At the DFT-PBEsol level, Lu2AsPO8 [I-4m2] shows a single-crystal elastic constant C33 of 371.0 GPa and a single-crystal elastic constant C44 of 74.85 GPa.
At the DFT-PBEsol level, hexagonal WS3 [P6/mmm] shows a single-crystal elastic constant C33 of 217.0 GPa and a single-crystal elastic constant C44 of 18.29 GPa.
At the DFT (r2SCAN) level, trigonal MgGeN2 [P3m1] shows a single-crystal elastic constant C33 of 291.3 GPa and a single-crystal elastic constant C44 of 60.42 GPa.
According to DFT-PBEsol, rhombohedral Li7BiO6 [R3] has a single-crystal elastic constant C33 of 151.0 GPa, a single-crystal elastic constant C44 of 61.25 GPa, a ν_H of 0.245, a longitudinal acoustic velocity (polycrystalline average) of 5.965 km s⁻¹, a transverse wave speed c_T in a polycrystalline solid of 3.467 km s⁻¹ and a Debye temperature Θ_D from the average sound velocity of 534.9 K.
At the GFN1-xTB (tight binding) level, NbMo3S4Se4 [P3m1] shows a single-crystal elastic constant C33 of 92.40 GPa and a single-crystal elastic constant C44 of 4.51 GPa.
At the DFT-PBEsol level, tetragonal Hg2MgS2Se [I-4m2] shows a single-crystal elastic constant C33 of 62.26 GPa, a single-crystal elastic constant C44 of 22.79 GPa, a ν_H of 0.372, a longitudinal acoustic velocity (polycrystalline average) of 3.527 km s⁻¹, a transverse wave speed c_T in a polycrystalline solid of 1.593 km s⁻¹ and a Debye temperature Θ_D from the average sound velocity of 181.7 K.
According to DFT (LDA), 3R graphite (C) (C2/m before relaxation) has a single-crystal elastic constant C33 of 36.62 GPa, a single-crystal elastic constant C44 of 5.38 GPa and a ν_H of 0.202. Measurements on C (diamond, Fd-3m) find a Poisson's ratio of 0.07 (298 K).
According to DFT-PBEsol, trigonal TiAlN2 [P3m1] has a single-crystal elastic constant C33 of 311.0 GPa and a single-crystal elastic constant C44 of 78.35 GPa.
At the GFN1-xTB (tight binding) level, trigonal W3ReS6Se2 [P3m1] (remark: doubtful: it relaxed to a cell whose proportions differ from the given one's by over 8%) shows a single-crystal elastic constant C33 of 82.63 GPa, a single-crystal elastic constant C44 of 10.50 GPa and a ν_H of 0.287.
At the DFT-PBEsol level, hexagonal H4PF [P6_3mc] shows a single-crystal elastic constant C33 of 5.64 GPa, a single-crystal elastic constant C44 of 1.01 GPa, a ν_H of 0.382, a longitudinal acoustic velocity (polycrystalline average) of 2.248 km s⁻¹, a transverse wave speed c_T in a polycrystalline solid of 0.983 km s⁻¹ and a Debye temperature Θ_D from the average sound velocity of 117.8 K.
At the DFT (r2SCAN) level, hexagonal SiC [P-6m2] shows a single-crystal elastic constant C33 of 549.1 GPa, a single-crystal elastic constant C44 of 115.8 GPa, a ν_H of 0.172, a longitudinal acoustic velocity (polycrystalline average) of 11.94 km s⁻¹, a transverse wave speed c_T in a polycrystalline solid of 7.517 km s⁻¹ and a Debye temperature Θ_D from the average sound velocity of 1110 K. Experimentally, SiC (3C, F-43m) has a Debye temperature of 1200 K (300 K). Experimentally, SiC (phase not stated) has a Poisson's ratio of 0.16 (ceramic, hot pressed) and a transverse speed of sound of 7.52 km/s (ceramic, 293 K, sintered). Experimentally, SiC (α, P63mc) has a longitudinal speed of sound of 12.06 km/s (ceramic, 1% voids, 3.177 g/cm3).
At the DFT (r2SCAN) level, Na3BiO4 [I-42m] shows a single-crystal elastic constant C33 of 53.92 GPa, a single-crystal elastic constant C44 of 25.00 GPa, a ν_H of 0.363, a longitudinal acoustic velocity (polycrystalline average) of 3.902 km s⁻¹, a transverse wave speed c_T in a polycrystalline solid of 1.811 km s⁻¹ and a Debye temperature Θ_D from the average sound velocity of 237.0 K.
According to DFT (r2SCAN), tetragonal Ba3ZrHf2O9 [P4/mmm] has a single-crystal elastic constant C33 of 332.8 GPa and a single-crystal elastic constant C44 of 96.22 GPa.
At the DFT-PBE level, trigonal InAlSb2 [P3m1] shows a single-crystal elastic constant C33 of 88.33 GPa, a single-crystal elastic constant C44 of 18.92 GPa, a ν_H of 0.268, a Vickers hardness (empirical model) of 3.485 GPa, a longitudinal acoustic velocity (polycrystalline average) of 3.887 km s⁻¹ and a transverse wave speed c_T in a polycrystalline solid of 2.189 km s⁻¹.
According to DFT-PBEsol, hexagonal LiNbF3 [P6_3/mmc] has a single-crystal elastic constant C33 of 138.0 GPa and a single-crystal elastic constant C44 of 1.61 GPa.
According to DFT-PBE, rhombohedral SnSSe [R3m] has a single-crystal elastic constant C33 of 70.40 GPa and a single-crystal elastic constant C44 of 19.10 GPa.
At the PBE+D3(BJ) level, trigonal TiSSe [P3m1] (at the lattice parameters of HfSSe) shows a single-crystal elastic constant C33 of 11.95 GPa and a single-crystal elastic constant C44 of 8.85 GPa.
At the DFT-PBEsol level, In3NPAs [P3m1] shows a single-crystal elastic constant C33 of 140.8 GPa, a single-crystal elastic constant C44 of 24.72 GPa, a ν_H of 0.335, a Vickers hardness (empirical model) of 4.005 GPa, a longitudinal acoustic velocity (polycrystalline average) of 4.345 km s⁻¹ and a transverse wave speed c_T in a polycrystalline solid of 2.165 km s⁻¹.
According to DFT-PBE, trigonal InAl2N3 [P3m1] has a single-crystal elastic constant C33 of 365.7 GPa, a single-crystal elastic constant C44 of 69.07 GPa, a ν_H of 0.277, a Vickers hardness (empirical model) of 12.86 GPa, a longitudinal acoustic velocity (polycrystalline average) of 7.647 km s⁻¹ and a transverse wave speed c_T in a polycrystalline solid of 4.246 km s⁻¹.
At the DFT-PBEsol level, trigonal TaSiC2 [P3m1] shows a single-crystal elastic constant C33 of 412.3 GPa, a single-crystal elastic constant C44 of 54.65 GPa, a ν_H of 0.313, a longitudinal acoustic velocity (polycrystalline average) of 6.509 km s⁻¹, a transverse wave speed c_T in a polycrystalline solid of 3.395 km s⁻¹ and a Debye temperature Θ_D from the average sound velocity of 492.0 K.
According to DFT-PBE, tetragonal KTlI2 [P4/mmm] has a single-crystal elastic constant C33 of 31.03 GPa, a single-crystal elastic constant C44 of 3.39 GPa, a ν_H of 0.316, a longitudinal acoustic velocity (polycrystalline average) of 2.085 km s⁻¹, a transverse wave speed c_T in a polycrystalline solid of 1.081 km s⁻¹ and a Debye temperature Θ_D from the average sound velocity of 105.2 K.
According to GFN1-xTB (tight binding), trigonal NbWSSe3 [P3m1] has a single-crystal elastic constant C33 of 96.03 GPa and a single-crystal elastic constant C44 of 2.45 GPa.
At the DFT (r2SCAN) level, trigonal ScCu2GaO4 [P-3m1] shows a single-crystal elastic constant C33 of 450.2 GPa, a single-crystal elastic constant C44 of 25.70 GPa, a ν_H of 0.347, a longitudinal acoustic velocity (polycrystalline average) of 6.552 km s⁻¹, a transverse wave speed c_T in a polycrystalline solid of 3.173 km s⁻¹ and a Debye temperature Θ_D from the average sound velocity of 466.3 K.
At the DFT (LDA) level, hexagonal TaC [P-62m] (at the lattice parameters of TaN) shows a single-crystal elastic constant C33 of 632.9 GPa and a single-crystal elastic constant C44 of 172.3 GPa.
At the DFT-PBE level, hexagonal Li3As [P6/mmm] shows a single-crystal elastic constant C33 of 73.38 GPa, a single-crystal elastic constant C44 of 2.06 GPa and a ν_H of 0.291.
According to DFT-PBEsol, layered LiRhO2 [R-3m] has a single-crystal elastic constant C33 of 162.1 GPa, a single-crystal elastic constant C44 of 34.32 GPa, a ν_H of 0.328, a longitudinal acoustic velocity (polycrystalline average) of 5.592 km s⁻¹, a transverse wave speed c_T in a polycrystalline solid of 2.827 km s⁻¹ and a Debye temperature Θ_D from the average sound velocity of 448.5 K.
At the PBE+D3(BJ) level, trigonal In2SeS [P3m1] shows a single-crystal elastic constant C33 of 37.38 GPa and a single-crystal elastic constant C44 of 11.56 GPa.
According to DFT-PBEsol, tetragonal Mg2TeS [P4/mmm] has a single-crystal elastic constant C33 of 127.9 GPa, a single-crystal elastic constant C44 of 36.25 GPa, a ν_H of 0.221, a longitudinal acoustic velocity (polycrystalline average) of 5.447 km s⁻¹, a transverse wave speed c_T in a polycrystalline solid of 3.259 km s⁻¹ and a Debye temperature Θ_D from the average sound velocity of 381.4 K.
According to DFT-PBEsol, trigonal CdHgS2 [P3m1] has a single-crystal elastic constant C33 of 93.99 GPa, a single-crystal elastic constant C44 of 13.96 GPa, a ν_H of 0.377, a longitudinal acoustic velocity (polycrystalline average) of 3.645 km s⁻¹, a transverse wave speed c_T in a polycrystalline solid of 1.622 km s⁻¹ and a Debye temperature Θ_D from the average sound velocity of 186.0 K.
According to DFT-PBE, YScAlN3 [P3m1] has a single-crystal elastic constant C33 of 412.5 GPa, a single-crystal elastic constant C44 of 115.0 GPa and a directional harmonic mean hole mass ⟨1/m_h*⟩⁻¹ of 0.423 m_0.
At the DFT-PBEsol level, tetragonal MgCoNi2C [P4/mmm] shows a single-crystal elastic constant C33 of 435.0 GPa and a single-crystal elastic constant C44 of 82.33 GPa.
According to DFT-PBE, tetragonal Al2AsSb [P-4m2] (at the lattice parameters of Ga2AsSb) has a single-crystal elastic constant C33 of 85.98 GPa, a single-crystal elastic constant C44 of 41.96 GPa, a ν_H of 0.248, a longitudinal acoustic velocity (polycrystalline average) of 5.082 km s⁻¹, a transverse wave speed c_T in a polycrystalline solid of 2.942 km s⁻¹ and a Debye temperature Θ_D from the average sound velocity of 324.3 K.